Computed values

Crystal  Space group  System  Functional  Volume per atom [Å3/atom]
Li2TaSbO6  P4/m  at 3 GPa  DFT (PBE)  11.3